tetragonal Ni8Mo(100) surface [No. 139], thickness t = 11.2 Å by DFT-PBEsol (remark: doubtful: the cells may be in different spin or electronic states, so their differences needn't come from the stated change) -> work function 4.93 eV
CoAgCu5 [R3m], (11-20) surface, 5.2 Å film by DFT-r2SCAN -> work function 4.32 eV
VAl12 [Im-3], (001) surface, 7.5 Å film by r²SCAN+rVV10 -> work function 4.22 eV
tetragonal InZn2Au2(100) surface [No. 127], thickness t = 7.8 Å by HISS+SOC -> work function 4.57 eV
TiCo2Al [Imm2], (100) surface, 4.6 Å film by DFT-PBEsol -> work function 4.22 eV
Sc4NiCu3 [P4/mmm], (110) surface, 6.7 Å film by DFT-PBEsol -> work function 3.48 eV
ZrNi5B2 [Immm], (100) surface, 8.4 Å film by DFT (LDA) -> work function 4.66 eV
Hf2CrN3 [I4/mmm], (001) surface, 13.1 Å film by DFT-HSE06 -> work function 1.81 eV
Hf5Ga [Cmmm], (010) surface, 19.6 Å film by DFT-PBEsol -> work function 4.29 eV
tetragonal Nb2Ti3C2N3(110) surface [No. 139], thickness t = 8.6 Å by DFT-PBEsol -> work function 3.23 eV
tetragonal ordered Sn0.5Ge3.5C(100) surface [No. 119], thickness t = 5.6 Å by DFT-PBEsol (remark: doubtful: the cells may differ in a second way, such as a distortion that only some of them made, so their differences needn't come from the stated change) -> work function 4.71 eV
Ti2GaC MAX phase [P63/mmc], (11-20) surface, 7.6 Å film by MGGAC -> work function 3.14 eV
Ti3Mo3Al2 [R32], (10-10) surface, 10.2 Å film by DFT-r2SCAN -> work function 3.95 eV
Hf6PdGa2 [P-62m], (10-10) surface, 20.2 Å film by DFT-HSE06 -> work function 4.12 eV
FeCoNi2 [P-3m1], (10-10) surface, 4.3 Å film by DFT-r2SCAN -> work function 4.92 eV
hexagonal FeSc6Se2(10-10) surface [No. 189], thickness t = 6.3 Å by DFT-PBEsol -> work function 3.15 eV
tetragonal CuTiZr2(110) surface [No. 123], thickness t = 10.8 Å by DFT-HSE06 -> work function 3.85 eV
monoclinic FeNbSe2 [No. 14], two-dimensional crystal, 1 ML by DFT-r2SCAN -> work function 4.71 eV
hexagonal elemental manganese(0001) surface [No. 194], thickness t = 9.9 Å by vdW-DF3-opt1 -> work function 5.35 eV; vs measured: Mn (I-43m): work function 4.14 eV (contact potential)
monoclinic niobium(IV) oxide(001) surface [No. 14], thickness t = 7.6 Å by DFT-r2SCAN -> work function 4.79 eV
tetragonal Al5NbTi2(100) surface [No. 139], thickness t = 5.9 Å by HISS -> work function 4.46 eV
orthorhombic ordered CrTeBr0.5I0.5 [No. 25], two-dimensional crystal, 1 ML by r²SCAN+rVV10 (remark: doubtful) -> work function 5.86 eV
monoclinic Hf2MgS4(001) surface [No. 12], thickness t = 16.4 Å by DFT-HSE06 -> work function 5.08 eV
tetragonal Ag2SrGeSi(100) surface [No. 107], thickness t = 8.7 Å by r²SCAN+rVV10 -> work function 3.83 eV